Calculated properties

crystal & system & functional & remark & result \\
\hline
amorphous SiO$_{2}$ with 4.1 OH/nm² & reaction [C2H3O2]* + Ru(cymene)(chd) → [C2H3O2]Ru(cymene)* + chd (Ru(cymene)(chd) = (1,3-cyclohexadiene)(p-cymene)ruthenium) at a full inhibitor layer of acetic acid (bound by AcOH + OH* → C2H3O2* + H2O; 3.4 per nm²), less one molecule per cell,, supercell area of 1.45 nm² & r2SCAN+rVV10 & not checked against measurements; from a constrained structure, not a true saddle; one patch of a glass that a learned potential made; the slab has a lower form; the true top may be higher & transition-state energy (relative to the separated reactants) 2.22 eV; activation barrier (from the adsorbed state) 3.15 eV \\
amorphous SiC:H with a hydrogen content of 42 at.% (simulation cell Si$_{40}$C$_{44}$H$_{60}$) & reaction Si-Si + HF → Si-F + H-Si of one molecule with one Si-Si bond, minimum over the sampled bonds of this type & r2SCAN on r2SCAN+rVV10 geometries & barely checked against measurements; the glass is a bond-switching model; probably about 0.2 eV too low, to judge by coupled cluster on molecules & transition-state energy (relative to the free gas and the empty glass) 0.82 eV \\
W (110), bare & reaction ZrCp(NMe2)3 → C11H22N3Zr* + H* (by C-H scission; ZrCp(NMe2)3 = (cyclopentadienyl)tris(dimethylamido)zirconium), supercell area of 1.13 nm² & rev-vdW-DF2//r2SCAN+rVV10 & r2SCAN+rVV10 missed its lab check on barriers; crowded by its periodic images & transition-state energy (relative to the separated reactants) -2.96 eV \\
a-MoO$_{3}$ with 4.1 OH/nm² (Mo native oxide model) & reaction Ru(EtCp)2 → C14H17Ru* + H* (by C-H scission; Ru(EtCp)2 = bis(ethylcyclopentadienyl)ruthenium), supercell area of 1.46 nm² & rev-vdW-DF2//r2SCAN+rVV10 & r2SCAN+rVV10 missed its lab check on barriers; a lower path may exist; one patch of a glass that a learned potential made & transition-state energy (relative to the separated reactants) 0.26 eV \\
Si$_{27}$C$_{18}$O$_{45}$H$_{54}$ model of porous organosilicate glass (SiCOH) with two methyls for every three silicon atoms & reaction Si-O + H2 → Si-H + H-O of one molecule with one Si-O bond, minimum over the sampled bonds of this type & PBE0-D3(BJ) on r2SCAN+rVV10 geometries & barely checked against measurements; the glass is a bond-switching model; probably about 0.2 eV too low, to judge by coupled cluster on molecules & transition-state energy (relative to the free gas and the empty glass) 2.45 eV \\
a-Si$_{3}$N$_{4}$ with 4.3 NH$_{2}$/nm² and 4.3 NH/nm² & reaction [C4H10O3Si]H* + HfCp(NMe2)3 → [C4H10O3Si]Hf(C5H5)(NMe2)2* + HNMe2 (HfCp(NMe2)3 = (cyclopentadienyl)tris(dimethylamido)hafnium) at a full inhibitor layer of butyltrihydroxysilane (bound by Si(nBu)(OH)3 + NH2* → SiC4H11O3* + NH3; 3.4 per nm²), less one molecule per cell,, supercell area of 1.16 nm² & optB88-vdW//r2SCAN+rVV10 & not checked against measurements; its edge-sharing tetrahedra may be unusually reactive; one patch of a glass that a learned potential made; the reference layer relaxed to a lower form; the slab has a lower form & transition-state energy (relative to the separated reactants) -1.40 eV; activation barrier (from the adsorbed state) 0.16 eV; reaction energy (from the separated reactants to the adsorbed products) -2.08 eV; reaction energy (from the separated reactants to the separated products) -1.64 eV \\
bare TiN(100) & reaction Mo(C6H6)2 → C12H11Mo* + H* (by C-H scission, on the surface's metal atoms) at a full inhibitor layer of acetylacetone (enol) (bound by Hacac → C5H7O2* + ½ H2; 3.4 per nm²), less one molecule per cell,, 1.78 nm² cell & rev-vdW-DF2//r2SCAN+rVV10 & not checked against measurements; a structure isn't fully relaxed; from a constrained structure, not a true saddle & transition-state energy (relative to the separated reactants) 2.80 eV; shift of the transition-state energy by the inhibitor (inhibited less uninhibited surface, each at its best site) 2.32 eV \\
Ru (0001), bare & reaction Ru(tmm)(CO)3 → Ru(tmm)(CO)2* + CO* (Ru(tmm)(CO)3 = tricarbonyl(trimethylenemethane)ruthenium) at a full inhibitor layer of isopropanol (bound by iPrOH → C3H7O* + ½ H2; 3.8 per nm²), less one molecule per cell,, supercell area of 1.57 nm² & rev-vdW-DF2//r2SCAN+rVV10 & not checked against measurements; an unconfirmed saddle; the inhibitors move aside, over an unknown barrier & transition-state energy (relative to the separated reactants) -2.33 eV; activation barrier (from the adsorbed state) 0.21 eV; shift of the transition-state energy by the inhibitor (inhibited less uninhibited surface, each at its best site) 1.01 eV \\
hydroxylated m-ZrO$_{2}$($\bar{1}$11) with 4.5 × 10¹⁴ bridging OH/cm² & reaction MoCl5 → MoCl4* + Cl* at a full inhibitor layer of acetic acid (bound by AcOH + OH* → C2H3O2* + H2O; 4.5 per nm²), supercell area of 1.33 nm² & optB88-vdW//r2SCAN+rVV10 & not checked against measurements; a higher saddle may lie on the way; an unconfirmed saddle; other bonds change too & transition-state energy (relative to the separated reactants) 0.14 eV; activation barrier (from the adsorbed state) 1.01 eV; shift of the transition-state energy by the inhibitor (inhibited less uninhibited surface, each at its best site) 2.87 eV \\
amorphous Al2O3 with 7.2 OH per nm² & reaction O-H* + HfCl4 → O-HfCl3* + HCl at a full inhibitor layer of aniline (bound by aniline + OH* → C6H6N* + H2O; 4.5 per nm²), 1.11 nm² cell & optB88-vdW//r2SCAN+rVV10 & not checked against measurements; from a constrained structure, not a true saddle; one patch of a glass that a learned potential made; other bonds change too; the slab has a lower form & transition-state energy (relative to the separated reactants) 4.67 eV; activation barrier (from the adsorbed state) 5.13 eV; shift of the transition-state energy by the inhibitor (inhibited less uninhibited surface, each at its best site) 6.19 eV \\
fluorosilicate glass (SiOF) with 7% F (modelled as Si36F8O68) & reaction Si-O + NH3 → Si-NH2 + H-O of one molecule with one Si-O bond, at one 1.62 Å bond picked as typical, with the attacked Si bonded to 4 O, and the leaving O to 2 Si at an angle of 150° to the bond & r2SCAN+rVV10 & barely checked against measurements; the glass is a bond-switching model; probably about 0.2 eV too low, to judge by coupled cluster on molecules & transition-state energy (relative to the free gas and the empty glass) 1.46 eV; activation barrier (from the molecule's lowest state beside the bond) 1.87 eV \\
Cu (111), bare & reaction Hf(NEtMe)4 → C12H31HfN4* + H* (by C-H scission; Hf(NEtMe)4 = tetrakis(ethylmethylamido)hafnium) at a full inhibitor layer of butanethiol (bound by BuSH → C4H9S* + ½ H2; 6.1 per nm²), supercell area of 1.48 nm² & r2SCAN+rVV10 & not checked against measurements; a surface atom is drawn up, over an unknown barrier; from a constrained structure, not a true saddle & transition-state energy (relative to the separated reactants) 2.87 eV; activation barrier (from the adsorbed state) 3.45 eV; shift of the transition-state energy by the inhibitor (inhibited less uninhibited surface, each at its best site) 4.20 eV \\